With HSE06 + one-dimensional multiphonon theory, we obtain for a vacancy of Al in theta-Al2O3 [C2/m] (on the Al site with 4 O neighbours at a mean 1.77 Å, net spin 3 μB at charge 0 and 2 μB at charge -1) (remark: the spin is unsure; from an extrapolated curve; near or past the s-wave limit, so it only shows fast capture; such values missed their lab check badly, and real capture can be far faster) a hole capture cross-section σ_p at room temperature via direct multiphonon emission, defect charge q = -1 before capture of 4.2e-13 cm², a hole capture cross-section σ_p at 150 K via direct multiphonon emission, defect charge q = -1 before capture of 8.8e-13 cm², a hole capture cross-section σ_p at 450 K via direct multiphonon emission, defect charge q = -1 before capture of 2.5e-13 cm², a hole capture coefficient C_p at room temperature by direct multiphonon capture, initial charge state -1 of 1.9e-06 cm³/s and an E_a(σ_p) near 300 K, q = -1 before capture of -0.03 eV.

With DD-r2SCAN + one-dimensional multiphonon theory with HSE06 coupling, we obtain for interstitial N in cubic BN (spin magnetic moments of 2 and 1 μB in charge states +1 and 0, respectively) (remark: such values missed their lab check badly, and real capture can be far faster) a hole capture cross-section σ_p at room temperature via direct multiphonon emission, defect charge q = 0 before capture of 2.3e-19 cm².

Calculations on a Tc atom occupying a Zr lattice site in baddeleyite (O2Zr) (spin magnetic moments of 1 and 0 μB in charge states -4 and -5, respectively) with HSE06 + one-dimensional multiphonon theory (remark: one charge is never the lowest (negative U); the repulsion is overstated; such values missed their lab check badly, and real capture can be far faster) yield a σ_n(T = 300 K) for direct multiphonon capture of an electron at a defect of charge -4 of 1.1e-21 cm², a σ_n(T = 150 K) for direct multiphonon capture of an electron at a defect of charge -4 of 1.3e-23 cm², a σ_n(T = 450 K) for direct multiphonon capture of an electron at a defect of charge -4 of 8.7e-21 cm², an electron capture coefficient C_n at room temperature by direct multiphonon capture, initial charge state -4 of 7.2e-15 cm³/s and an activation energy of the electron capture cross-section near 300 K, charge state -4 of 0.14 eV.

Calculations on Ca on Ga's site next to Si on Ga's site in wurtzite GaN [P63mc] (net spin 1 μB at charge +1 and 0 μB at charge 0) with HISS + one-dimensional multiphonon theory with HSE06 coupling (remark: such values missed their lab check badly, and real capture can be far faster) yield a hole capture cross-section σ_p at room temperature via direct multiphonon emission, defect charge q = 0 before capture of 2.4e-14 cm².

Calculations on a Sb atom occupying a Si lattice site in sinoite (N2OSi2) (spin magnetic moments of 1 and 0 μB in charge states 0 and -1, respectively) with HISS + one-dimensional multiphonon theory with HSE06 coupling (remark: other routes probably dominate; such values missed their lab check badly, and real capture can be far faster) yield a hole capture cross-section σ_p at room temperature via direct multiphonon emission, defect charge q = -1 before capture of 8.5e-23 cm².

With HSE06 + one-dimensional multiphonon theory, we obtain for a Ti atom occupying a Hf lattice site adjacent to H in an interstitial position in monoclinic HfO2 (total spin moment of 1 μB in the 0 charge state and 0 μB in the -1 charge state, with a metastable structure in the 0 charge state) (remark: one charge is never the lowest (negative U); a lower electronic state was found; one vibration describes it poorly; the host also self-traps holes; other routes probably dominate; such values missed their lab check badly, and real capture can be far faster) a hole capture cross-section σ_p at room temperature via direct multiphonon emission, defect charge q = -1 before capture of 7.1e-18 cm², a hole capture cross-section σ_p at 150 K via direct multiphonon emission, defect charge q = -1 before capture of 9.6e-18 cm², a hole capture cross-section σ_p at 450 K via direct multiphonon emission, defect charge q = -1 before capture of 9.7e-18 cm², a hole capture coefficient C_p at room temperature by direct multiphonon capture, initial charge state -1 of 4.7e-11 cm³/s and an E_a(σ_p) near 300 K, q = -1 before capture of 0.01 eV.

Calculations on a Hf atom occupying a Mg lattice site in magnesium oxide MgO (spin magnetic moments of 1 and 2 μB in charge states +1 and 0, respectively) with r2SCAN + one-dimensional multiphonon theory with HSE06 coupling (remark: a real capture probably passes through an excited state; from an extrapolated curve; other routes probably dominate; such values missed their lab check badly, and real capture can be far faster) yield a σ_n(T = 300 K) for direct multiphonon capture of an electron at a defect of charge +1 of 1.3e-20 cm².

With HSE06 + one-dimensional multiphonon theory, we obtain for Si on As's site next to a vacancy of As in zinc-blende GaAs [F-43m] (net spin 0 μB at charge +2 and 1 μB at charge +1) (remark: one charge is never the lowest (negative U); such values missed their lab check badly, and real capture can be far faster) a hole capture cross-section σ_p at room temperature via direct multiphonon emission, defect charge q = +1 before capture of 2.7e-16 cm², a hole capture cross-section σ_p at 150 K via direct multiphonon emission, defect charge q = +1 before capture of 2e-16 cm², a hole capture cross-section σ_p at 450 K via direct multiphonon emission, defect charge q = +1 before capture of 2.7e-16 cm², a hole capture coefficient C_p at room temperature by direct multiphonon capture, initial charge state +1 of 4.1e-09 cm³/s and an E_a(σ_p) near 300 K, q = +1 before capture of 0.00 eV.

With HSE06 + one-dimensional multiphonon theory, we obtain for a Mo atom occupying a Ga lattice site in beta-Ga2O3 [C2/m] (4-fold O-coordinated Ga site, mean distance 1.84 Å, total magnetic moment 0 μB for q = +3 and 1 μB for q = +2, metastable configuration for q = +2) (remark: other routes probably dominate; such values missed their lab check badly, and real capture can be far faster) a σ_n(T = 300 K) for direct multiphonon capture of an electron at a defect of charge +3 of 5.7e-17 cm², a σ_n(T = 150 K) for direct multiphonon capture of an electron at a defect of charge +3 of 2e-17 cm², a σ_n(T = 450 K) for direct multiphonon capture of an electron at a defect of charge +3 of 1.9e-16 cm², an electron capture coefficient C_n at room temperature by direct multiphonon capture, initial charge state +3 of 1.3e-09 cm³/s and an activation energy of the electron capture cross-section near 300 K, charge state +3 of 0.07 eV.

Calculations on N in an interstitial position in C [Fd-3m] (spin magnetic moments of 0 and 1 μB in charge states +1 and 0, respectively) with DD-r2SCAN + one-dimensional multiphonon theory with HSE06 coupling (remark: such values missed their lab check badly, and real capture can be far faster) yield a hole capture cross-section σ_p at room temperature via direct multiphonon emission, defect charge q = 0 before capture of 5.9e-19 cm².

Calculations on a Mg atom occupying a Si lattice site adjacent to F in an interstitial position in 4H-CSi (at the h site of Si, total magnetic moment 1 μ_B for q = -2 and 0 μ_B for q = -3) with DD-r2SCAN + one-dimensional multiphonon theory with HSE06 coupling (remark: one charge is never the lowest (negative U); the pair isn't bound at some charges; such values missed their lab check badly, and real capture can be far faster) yield a σ_n(T = 300 K) for direct multiphonon capture of an electron at a defect of charge -2 of 1.2e-20 cm².

With HISS + one-dimensional multiphonon theory with HSE06 coupling, we obtain for Ti on In's site next to a vacancy of In in bixbyite In2O3 [Ia-3] (on the In site with 6 O neighbours at a mean 2.18 Å and the In site with 6 O neighbours at a mean 2.19 Å, net spin 1 μB at charge -1 and 0 μB at charge -2, in a metastable form at charge -1) (remark: one charge is never the lowest (negative U); such values missed their lab check badly, and real capture can be far faster) a σ_n(T = 300 K) for direct multiphonon capture of an electron at a defect of charge -1 of 1.8e-17 cm².